Simulation summary

compound & system & method & remark & result \\
\hline
an O vacancy in amorphous In-Ga oxide (In:Ga = 1:1) & mean over 8 sites with 3 In + 1 Ga around the O site & HSE & a learned potential made the glass; not checked against measurements; the RPA puts such levels lower in energy; some of its traps are shallow in r2SCAN, and may ionise in a larger cell & transition level below conduction band (+2/0, after any downhill hop at each charge) -0.57 eV \\
SiCl$_2$CH$_2$CHCH$_2$(ads) → CH$_2$CHCH$_2$(ads) + SiCl$_2$(ads) on mixed-terminated (Ni/Si) NiSi(111) & - & rev-vdW-DF2 & the saddle has no imaginary mode on a rigid slab & C-Si distance in the transition state (breaking bond) 3.16 Å; net Bader charge on the adsorbate in the transition state -1.60 e; zero-point correction to the forward barrier -0.05 eV \\
amorphous In-Zn oxide (In:Zn = 1:1) & O atom (neighbours Zn at 1.96 Å (which has 4 O), In at 2.03 Å (5 O), In at 2.13 Å (5 O); 2.53 Å from the defect) at an O vacancy (charge +2; the missing O was bonded to 4 In; nearest metals In at 2.1 Å, In at 2.3 Å, In at 2.6 Å, In at 2.7 Å and Zn at 3.0 Å), 1 eV broadening, energy scale calibrated to ZnO's measured peak & LAK with a full core hole on r²SCAN geometries & not checked against measurements; a learned potential made the glass; includes a lasting rearrangement of the glass & peak cross-section of the O K-edge absorption (1st of 2 peaks) 0.81 Mb; peak cross-section of the O K-edge absorption (2nd of 2 peaks) 0.54 Mb \\
the gas-phase reaction BH2OC(CF3)(CHC(CF3)(O)) → BHOC(CF3)(CHC(CF3)(O)) + H & - & ωB97M-V//PBE0-D3(BJ) & not checked against measurements & reaction enthalpy at 298 K 184.5 kJ/mol \\
gas-phase dissociative ionization e⁻ + SnMe3(NHtBu) → SnMe3 + NHtBu⁺ (rearranged) + 2 e⁻ & - & ωB97M-V//ωB97X-D3(BJ) & not checked against measurements & thermochemical threshold energy at 0 K 7.99 eV \\
otherwise adsorbate-free Ge(001)-(2×1) & reaction GeH3* → GeH2* + H* (decomposition of an adsorbed fragment; the group's H moves to a surface Ge atom that is bonded to its site, and its Ge atom bonds to a surface Ge atom that is bonded to its site) at neighbouring atoms of two dimers in one row (Ge-GeH3 and Ge-H), 2.56 nm² cell & HSE06-D3(BJ)//r²SCAN+rVV10 & r2SCAN+rVV10 missed its lab check on barriers; a state with two lone dangling bonds may have a lower, spin-polarized form & activation barrier 0.50 eV; reverse barrier 0.54 eV \\
added Zn atom in a-SiCN:H (H content 39 at.%) & Fermi level at mid-gap & HSE06 on r²SCAN geometries & not checked against measurements; the glass is a bond-switching model; no lower charge was tried & most stable charge state 0.00 e \\
SnS-type monolayer SnS & at +2% biaxial strain, in a form with no polar shift, on the polar form's lattice & r²SCAN+rVV10 & not checked against measurements & energy relative to the polar form 183.50 meV per 4-atom cell \\
monoclinic HfO$_2$ & nitrogen at an interstitial site, net spin 1 μB at charge -2 and 0 μB at charge -3 & HSE & one charge is never the lowest (negative U); the same atoms are lower as another defect; the carrier changes its orbital on the way; the host also self-traps holes; such barriers missed their lab check, and real ones can be far lower & Marcus capture barrier (hole capture at charge -3) 0.21 eV \\
5-layer stack of GaS in AbbA CaaC AbbA CaaC AbbA stacking & sites lettered from the bottom, anions in capitals & rev-vdW-DF2 & not checked against measurements & valence band maximum relative to the vacuum above -5.880 eV; conduction band minimum relative to the vacuum above -4.195 eV \\
Na-doped wurtzite ZnO with 4.17% cation substitution and compensating O vacancies on 2.08% of O sites & stress-free, one quasi-random Zn46Na2O47 cell & r²SCAN & not checked against measurements & static permittivity perpendicular to c (at fixed strain) 8.64; static permittivity along c (at fixed strain) 9.63 \\
SiFI3 adspecies on the Si termination of NbSi2(10-12) & - & rev-vdW-DF2 & - & shortest bond from adsorbate I to surface Nb 3.06 Å; F-Si bond length within the adsorbate 1.60 Å; longest Si-I bond length within the adsorbate 2.53 Å \\
B at a symmetric tilt GB (Σ11, GB plane (332), rotation axis [1$\bar{1}$0]) in Mo (bcc) & interstitial, 4.3 solute atoms per nm² & r²SCAN + Landauer transport & this method missed its lab check on pure metals' clean boundaries; may not be converged & specific resistance added to the clean boundary's 0.155 fΩ m²; specific resistance 1.07 fΩ m²; mean electron reflection probability 56.3 %; Landauer conductance per area 0.5262 ×10¹⁵ S/m² \\
[SnCl$_6$]²⁻ in aqueous solution & octahedral, singlet & B3LYP-D4/C-PCM with no outer waters & - & highest harmonic wavenumber 277 cm-1 \\
reaction SiH$_3$SiH* → SiH$_3$* + SiH* on Si-terminated MnP-type RhSi(011) (axes b < a < c) & - & harmonic transition-state theory on RPBE//rev-vdW-DF2 & - & log10 of the forward rate constant in s⁻¹ (200 °C) 6.1; log10 of the forward rate constant in s⁻¹ (300 °C) 7.3; log10 of the forward rate constant in s⁻¹ (400 °C) 8.2; log10 of the backward rate constant in s⁻¹ (300 °C, per site at unit coverages) 3.5 \\
gaseous AsO2H⁺ & doublet, cation of: hydridodioxoarsenic & ωB97X-D3(BJ) & - & highest Hirshfeld spin population on one O atom 0.93; Hirshfeld spin population on the H atom 0.01 \\